Computed values

1. ordered AgCl0.5Br0.5 (No. 166), Pb replacing Ag, 1 in 14: DFT (LDA) computed largest energy gap near the Fermi level 0.849 eV, computed ε(lowest unoccupied) − ε(highest occupied) 0.000 eV
2. In3GaAlP5 (Imm2), Se substituting for P (site 5 of 5), 20% Se: rSCAN computed largest energy gap near the Fermi level 0.800 eV, computed ε(lowest unoccupied) − ε(highest occupied) 0.000 eV
3. BeSnAs2 (No. 160), (11-20)-oriented surface, 6.0 Å film: SCAN computed bandgap 0.00 eV
4. ordered Sc0.25In0.25Al0.5N (No. 6): DFT-r2SCAN electron effective mass 0.27 m₀
5. SnZrF6 (No. 13), freestanding sheet, 2 layers: PBE0@PBE computed bandgap 6.00 eV
6. Ga3Al2As3Sb2 (R3m), (11-20) surface, 4.1 Å film: PBE+D3(BJ) IP 5.07 eV
7. Hf2ZrNb2S10, freestanding sheet: r2SCAN+SOC vacuum work function 5.79 eV
8. TiMoNi4 (No. 12): DFT-PBEsol cell length a 8.445 Å, b lattice parameter 2.660 Å, lattice constant c 6.956 Å, theoretical density 8.827 g/cm3, average nearest-neighbour interatomic distance 2.522 Å, interaxial angle β in the conventional cell 114.3 degrees
9. ordered K0.5Na0.5F (No. 166), (11-20)-oriented surface, 5.2 Å film: HSE06@PBE computed minimum direct band gap 6.519 eV
10. TaGe2 (P6222), (0001) surface, 11.4 Å film: rSCAN (remark: doubtful: it includes the strain energy of another functional's geometry) surface energy γ 1.87 J m-2
11. AgAl3 (No. 12), (001)-oriented surface, 4.8 Å film: DFT-PBEsol vacuum work function 4.28 eV
12. Na5LiC6 (Imm2), (010) surface, 12.1 Å film: DFT-PBEsol IP 4.69 eV